Calculated properties

MgOsH8 (I-4) | r2SCAN | ΔE_f: -0.06 eV per atom
GeSiS (P4/mmm, tetragonal) | r2SCAN+rVV10 | ΔE_f: -0.25 eV per atom
Cr3Mn3C (Fd-3m, cubic) | r2SCAN | ΔE_f: 0.12 eV per atom
Ga5BiP4 (P1, triclinic) | r2SCAN+rVV10 | ΔE_f: -0.37 eV per atom
Sr3Y2P4 (Pnnm) | r2SCAN | ΔE_f: -1.42 eV per atom
Sr2YbH2Cl2F2 (Cmce, orthorhombic) | r2SCAN | ΔE_f: -2.57 eV per atom
gray As (R-3m) | LDA | ΔE_f: 0.00 eV per atom [measured: As (yellow): formation enthalpy = 3.53 kcal/mol, or 0.153 eV/atom (298 K, relative to gray As)]
NbCo3P2 (Pmmn, orthorhombic) | PBEsol | ΔE_f: -0.85 eV per atom
Mg6As (Cmcm, orthorhombic) | r2SCAN | ΔE_f: -0.23 eV per atom
Cu2Se3 (P6_3/mmc, hexagonal) | r2SCAN+rVV10 | ΔE_f: -0.02 eV per atom
Ba4CdScRuMoO12 (Pmmn, orthorhombic) | r2SCAN+U+rVV10 | ΔE_f: -2.69 eV per atom
CuSiO3 (Cmc21) | r2SCAN+U | ΔE_f: -2.15 eV per atom
ScSbF6 (P2_1, monoclinic) | r2SCAN+rVV10 | ΔE_f: -3.37 eV per atom
LaYIrO5 (P2_1, monoclinic) | r2SCAN | ΔE_f: -2.67 eV per atom
In2WN2 (R-3m, rhombohedral) | r2SCAN | ΔE_f: -0.15 eV per atom
RbAg2F4 (Fddd, orthorhombic) | r2SCAN | ΔE_f: -1.74 eV per atom
PtGaAl (R-3m) | r2SCAN | ΔE_f: -0.81 eV per atom
ScAu2Al2 (C2/m, monoclinic), non-spin-polarized | r2SCAN | ΔE_f: -0.66 eV per atom
ZnGa2TiO6 (Imm2, orthorhombic) | r2SCAN | ΔE_f: -2.36 eV per atom
Cd2NiO2(OH)2 (R-3m, rhombohedral) | HSE06 | ΔE_f: -1.08 eV per atom
Sc2Co3Ru (R-3m) | r2SCAN | ΔE_f: -0.32 eV per atom
NiIn2GeO6 (R3, rhombohedral) | r2SCAN+U | ΔE_f: -1.75 eV per atom
Fe4Ru2O11 (Cc) | r2SCAN+U | ΔE_f: -1.44 eV per atom
CoVWN4 (P4_122, tetragonal) | r2SCAN | ΔE_f: -0.40 eV per atom
BiAl3Te6 (P-1) | r2SCAN+rVV10 | ΔE_f: -0.40 eV per atom
NiCu4P2 (R-3m, rhombohedral) | r2SCAN+rVV10 | ΔE_f: -0.12 eV per atom
Na4MoSe5 (P-1, triclinic) | r2SCAN | ΔE_f: -0.88 eV per atom
CaPbSnGeTe4 (Pmmm, orthorhombic) | r2SCAN+rVV10 | ΔE_f: -0.63 eV per atom
Y2Ti2Si3 (Pnma), no spin | r2SCAN | ΔE_f: -0.80 eV per atom
Nb2Cr4C3 (P4mm, tetragonal) | r2SCAN | ΔE_f: -0.20 eV per atom
TiMo3Sn2 (C2/m) | r2SCAN | ΔE_f: -0.10 eV per atom
NaYSn (P4/nmm) | r2SCAN | ΔE_f: -0.54 eV per atom